Calculated properties

Q: What does r2SCAN+U give for RuV2O5 (P-1) (remark: the magnetic order is undecided)?
A: The magnetic moment is 0.25 μB/atom.

Task: estimate the r2SCAN meta-GGA result for Ca₂Y₂O₅ (Pbam, No. 55).
Answer: enthalpy of formation -3.51 eV/atom

Task: estimate the r2SCAN meta-GGA result for AgCu₂O₄ (I4₁/a, No. 88) (remark: the magnetic order is undecided).
Answer: magnetic moment 0.14 μB/atom

Q: What does r2SCAN+rVV10 give for Ir₂OS₃ (P2₁/c, No. 14)?
A: The magnetic moment is 0.00 μB/atom.

Task: estimate the r2SCAN meta-GGA result for Cr₂MnGe (P2₁/m, No. 11).
Answer: calculated density 6.59 g/cm³, energy relative to the most stable decomposition products 45 meV atom⁻¹, cohesive energy (E_coh) 3.56 eV/atom and density of states at the Fermi energy 0.03 per eV per atom

Task: estimate the r2SCAN meta-GGA result for BeCN₂ (Cmc2₁, No. 36).
Answer: bulk elastic modulus 201 GPa

Q: What does r2SCAN+U give for bismuth ferrite (P2₁3, No. 198)?
A: The energy gain of the lowest magnetic state found (collinear or noncollinear) over the trial's own order is 9.2 meV per magnetic atom, the noncollinear stabilization energy with the crystal structure held fixed is 13.2 meV per magnetic atom, the angle between the nearest non-collinear spins is 120 deg, the stabilisation energy of non-collinear magnetic order with respect to the lowest-energy collinear order is 9.2 meV per magnetic atom, the noncoplanar energy gain ΔE vs. the lowest collinear or coplanar spin arrangement is 0.0 meV per magnetic atom and the stabilization energy of the lowest collinear or noncollinear state relative to the ferromagnet is 143 meV per magnetic atom.

Q: What does r2SCAN+D4 give for Sb4As2Te3 (P-3m1)?
A: The mean atomic volume is 29.0 Å^3/atom.

Task: estimate the r2SCAN+rVV10 result for Mg2CoSe3 (Cm).
Answer: enthalpy of formation -1.05 eV/atom

Q: What does r2SCAN+U give for SnV2O5 (C2/c)?
A: The mean atomic volume is 10.8 Å^3/atom.

Q: What does r2SCAN meta-GGA give for AlGe3N5 (C2/m)?
A: The calculated density is 4.86 g/cm³, the energy relative to the most stable decomposition products is 42 meV atom⁻¹ and the cohesive energy (E_coh) is 4.80 eV/atom.

Task: estimate the r2SCAN meta-GGA result for CsFeSe₂ (C2/c, No. 15).
Answer: mean atomic volume 33.3 Å^3/atom